Computed values

boron at the (110) twist boundary (Σ3) of bcc tungsten, interstitial occupancy, solute areal density of 2.35×10¹⁴ cm⁻² by PBEsol + SOC + Landauer transport (remark: the same calculation in r2SCAN missed its lab check on pure metals' clean boundaries; the functionals differ widely on the added resistance; may not be converged) -> change in specific resistance relative to the clean grain boundary -0.14 fΩ m², area-specific resistance 1.50 fΩ m², 1 − T̄ (T̄ = mean electron transmission probability) 52.9 %, area-normalized Landauer conductance 0.3531 ×10¹⁵ S/m²
(001)-oriented anatase TiO2 after surface hydroxylation (4.7 × 10¹⁴ terminal OH groups/cm²), N atom (in C4H13N2Si; bonded to 2 C and Si) of the adsorbed product of the step O-H* + SiH(NMe2)3 → O-SiH(NMe2)2* + HNMe2, θ = 0.78 nm⁻² by PBEsol ΔSCF on r2SCAN+rVV10 geometries (remark: its lab check passed, but had no case like this; the real surface's full reconstruction is left out; the product may have lower forms) -> binding energy Eb of the nitrogen 1s level with respect to the vacuum level of the surface without adsorbates (calibrated to one measured line) 404.03 eV
CCHC adsorbed on Ir(100) by r2SCAN+rVV10//rev-vdW-DF2 (remark: the same calculation in rev-vdW-DF2 missed its lab check) -> ΔEf [CH4(g)/H2(g) reference] 4.09 eV
wurtzite Al0.67Sc0.33N(0001) thin-film capacitor with its top and bottom Pt(111) electrodes shorted together, 8 cation planes, zigzag-chain alloy, strained fcc platinum electrodes, atomically sharp interfaces, single domain, Al interlayer substituting the first metal plane of the top electrode, polarization pointing toward the top electrode by PBEsol on r2SCAN+rVV10 geometries (remark: not checked against measurements; an electrode reconstructed) -> out-of-plane electric field in the film (negative when opposite to the polarization) -2.1 MV/cm
OH-terminated α-cristobalite SiO2(101) with 4.9 single Si-OH groups per nm², band of the bend of OH bonded to Si (the 2nd highest in wavenumber of 3 such; 2 modes per cell) at the reacting site after the step Si-O-H* + HfCl4 → Si-O-HfCl3* + HCl (earlier: SiCl4 binds at O-H and loses Cl as HCl, then H2O replaces the grafted group's Cl with OH, releasing HCl (three times)), A_cell = 1.6 nm² by DFT (PBEsol) (remark: such values missed their lab check in r2SCAN+rVV10; the product may have lower forms) -> mean harmonic wavenumber weighted by IR intensity 1045 cm⁻¹
neutral Ge–S bond hydrolysis in GeH2(OH)–SGeH3 (GeS2 cluster model) in water, associative route in pure H₂O, 3 explicit waters in addition to the reactants by PBE0-D3(BJ)/SMD//B3LYP-D4 (remark: this method missed its lab check; rough, as its top isn't a saddle) -> log10 of the pseudo-first-order Eyring rate constant per bond in s⁻¹ at 25 °C in pure water -1.7
amorphous In-Ga-O with In:Ga = 1:1, In atom (bonded to 5 O at 2.05 to 2.56 Å), pristine structure from quench run 5 by LAK on r2SCAN geometries (remark: such values missed their lab check, which had only other elements; a learned potential made the glass) -> ¹¹⁵In C_Q -198 MHz
cubic Al1 Os1 in Pm-3m by RPBE on rescaled r2SCAN geometries (remark: not checked against measurements) -> bulk Sharvin conductance per unit area in the [1-21] direction at 300 K 1.34 ×10¹⁵ S/m²
Al(CH3)2Cl* → Al(CH3)2* + Cl* over Al-terminated RuAl(100) in the presence of 2.5 acetylacetonate (acac) per nm², 1.61 nm² cell, acac: acetylacetonate by optB88-vdW//rev-vdW-DF2 (remark: the same calculation in rev-vdW-DF2 missed its lab check on clean surfaces' barriers; the saddle has no imaginary mode on a rigid slab) -> transition-state energy relative to the adsorbed reactant 1.15 eV
amorphous Si2N2O surface with 1.7 NH2/nm², 3.4 OH/nm² and 3.4 NH/nm², etch step (*NH)2(*O)Si(OH) + H2O(g) + H2O(g) → (*NH)2Si(OH)2 + *OH + H2O(g) (H2O breaking the Si-O back bond, with a second H2O as the proton's relay), 1.18 nm² slab cell, reaction at the Si with starting bonds of 1.62 and 1.66 Å to O and 1.70 and 1.73 Å to N, of which the 1.66 Å one is cleaved by r2SCAN+rVV10 (remark: not checked against measurements; its edge-sharing tetrahedra may be unusually reactive; one patch of a glass that a learned potential made; one site of one small amorphous model; the surface is metastable, as it has a lower form) -> ΣE(isolated products) − ΣE(isolated reactants) -0.48 eV, energy of reaction from infinitely separated reactants to surface-bound products prior to desorption -1.11 eV, E_des of the gaseous product 0.63 eV
amorphous In-Ga-Zn-O (In:Ga:Zn = 2:1:3), Ga atom (bonded to 4 O; 2.53 Å from the defect) at an O vacancy holding two H (charge 0; as two H on metals; the missing O was bonded to 1 Ga and 3 Zn; nearest metals Zn at 1.9 Å, Zn at 2.0 Å, Zn at 2.5 Å, Ga at 3.2 Å and Zn at 3.3 Å) by r2SCAN meta-GGA (remark: not checked against measurements; a learned potential made the glass; with the core hole its sign may differ) -> ΔEB(Ga 1s, initial state) with respect to the pristine-film Ga average -0.20 eV, Ga 1s binding energy shift in the initial-state approximation, relative to the same atom without the defect 0.00 eV
m-HfO2, Zr–La defect pair (Zr_Hf–La_Hf), charge 0, spin 1/2, about C1 symmetry, nucleus: O with 2 Hf at 2.04 to 2.10 Å, 1 O at 2.09 Å and 1 La at 2.36 Å, with the most spin by HSE06 hybrid DFT -> smallest-magnitude principal value of the ¹⁷O hyperfine tensor 23.9 MHz, principal component of A(¹⁷O) with the second-largest magnitude 25.4 MHz, principal component of A(¹⁷O) with the largest absolute value -219 MHz, A_iso^core(¹⁷O) 69.7 MHz
gas-phase dissociative electron attachment e⁻ + LaCp2Br → LaCp2⁻ + Br by ωB97M-V//ωB97X-D3(BJ) (remark: not checked against measurements; a ground state's spin is unsure; spin-contaminated) -> minimum energy thermochemically required for the reaction at 0 K 4.44 eV
amorphous Ga-Zn oxide (Ga:Zn = 1:5), O atom (bonded to 4 Zn; 2.87 Å from the defect) at an O vacancy (charge 0; the missing O was bonded to 4 Zn; nearest metals Zn at 1.6 Å, Zn at 1.7 Å, Zn at 1.7 Å, Zn at 2.0 Å and Zn at 3.1 Å) by LAK on r2SCAN geometries (remark: such values missed their lab check; a learned potential made the glass) -> nuclear quadrupole coupling constant C_Q of ¹⁷O 2.52 MHz
amorphous In-Ga-O with In:Ga = 3:1, O atom (bonded to 4 In; 3.89 Å from the defect) at an O vacancy (charge +2; the missing O was bonded to 3 In and 1 Ga; nearest metals In at 2.2 Å, Ga at 2.2 Å, In at 2.3 Å, In at 2.5 Å and In at 3.3 Å) by LAK on r2SCAN geometries (remark: such values missed their lab check; a learned potential made the glass; the structure isn't a minimum in HSE06) -> nuclear quadrupole coupling constant C_Q of ¹⁷O -1.66 MHz
bilayer of GaSe-type Ga2SSe (S-Ga-Ga-Se from the bottom) on GaSe in AbbA CaaC stacking, sites labeled bottom to top, uppercase for anions and lowercase for cations, strained to the same lattice parameter by HSE06 on r2SCAN+rVV10 geometries (remark: not checked against measurements) -> calculated E_gap 2.5 eV